First-principles data

We ran SCAN on NaCl-type tin arsenide (under an applied pressure of 1 GPa) and found that its calculated band gap is 0.00 eV.
When epsilon-indium sulfide is calculated with LDA, the calculated band gap is 0.50 eV. As measured, In2S3 (β, I41/amd) has a band gap of 2.0 eV.
We ran PBEsol on the copper titanium arsenide CuTi2As3 (#115) and found that its calculated band gap is 0.00 eV.
When SrMgO2 (P4/nmm) (on the lattice of BaMgO2) is calculated with AM05, the calculated band gap is 2.64 eV.
When ordered GaP0.5As0.25Sb0.25 (#156) is calculated with WC, the calculated band gap is 0.00 eV.
When MgRuGa (Pmmm) (+2.4% biaxial strain in the (100) plane, other dimensions held) is calculated with HISS, the calculated band gap is 0.00 eV.
When mercury(II) molybdate (#15) (uniaxial ε_[100] = +2.4%, ε⊥ = 0) is calculated with r2SCAN0, the calculated band gap is 4.47 eV.
We ran HSE06 on Ag1 Ba1 S1 Se2 Y1 (#63) and found that its calculated band gap is 2.07 eV.
When the strontium gold copper germanide SrAuCuGe2 (#119) is calculated with HSE12, the calculated band gap is 0.00 eV.
When RuSn intermetallic (#221) is calculated with LDA, the calculated band gap is 0.00 eV.
When RhCuAl intermetallic (#164) is calculated with HSE12, the calculated band gap is 0.00 eV.
When F4 La2 Se2 Sr1 (#139) is calculated with DD-RSH-CAM, the calculated band gap is 2.88 eV.
We ran r2SCAN+D3(BJ) on ordered Cs0.5Rb0.25K0.25Cl (#10) and found that its calculated band gap is 5.58 eV.
When ordered AlAs0.2Sb0.8 (#119) is calculated with HISS+SOC, the calculated band gap is 1.61 eV.
When As6 Mg4 P1 V1 (#8) is calculated with B3PW91 (remark: doubtful), the calculated band gap is 0.89 eV.
We ran rVV10 on Al4P2AsSb (I-42m) and found that its calculated band gap is 1.00 eV.
When anti-CdI2-type dititanium oxide (+2% uniaxial strain parallel to [1-100]) is calculated with HISS, the calculated band gap is 0.00 eV.
When VNi (P4/nmm) is calculated with HSE06, the calculated band gap is 0.00 eV.
We ran HSE06 on the indium rhodium telluride InRhTe2 (#166) and found that its calculated band gap is 0.00 eV.
We ran HSE06 on ordered In0.4Ga0.4Al0.2Sb (#119) and found that its calculated band gap is 0.72 eV.
We ran HSE06 on the rubidium zinc phosphide RbZnP (#194) and found that its calculated band gap is 1.40 eV.
When MnCoRhSn intermetallic (#47) is calculated with HSE06 (remark: doubtful: it relaxed to a cell whose proportions differ from the given one's by over 8%), the calculated band gap is 0.00 eV.
When ordered LaInSe2.5S0.5 (#8) is calculated with rVV10, the calculated band gap is 0.32 eV.
We ran HSEsol on titanium digermanide (#139) and found that its calculated band gap is 0.00 eV. As measured, TiGe2 (Fddd) has a band gap of 0 eV (metallic, no gap).
When Al1 In1 Mg1 S2 Se2 (#5) is calculated with HLE17, the calculated band gap is 2.63 eV.
We ran TPSSh on the sodium chromium titanium sulfide NaCrTiS4 (#8) (under an applied pressure of 10 GPa) and found that its calculated band gap is 0.73 eV.
We ran HSEsol on Cd1 Pb1 Se1 Te1 (#156) (under an applied pressure of 3 GPa) and found that its calculated band gap is 0.20 eV.
We ran GW (G₀W₀@HSE06) on ordered Ge0.75Si0.25 (#156) and found that its calculated band gap is 0.96 eV.
When the lanthanum ruthenium phosphide LaRuP (#194) is calculated with r2SCAN, the calculated band gap is 0.00 eV.
We ran DD-r2SCANH+SOC on As2 O2 Se2 Sr2 Te1 (#12) and found that its calculated band gap is 1.14 eV.
When hexagonal magnesium boron nitride ((0001)-plane biaxial strain: +1.5%) is calculated with rVV10, the calculated band gap is 1.14 eV.
We ran MS-B86bl on Zr3ScIn2Al2 (I4mm) and found that its calculated band gap is 0.00 eV.